Calculated properties

HSE06 run on Pd2AuZn in No. 65 finished: calculated band gap = 0.00 eV
DSH run on MgZn2Se3 in No. 8 finished: calculated band gap = 3.36 eV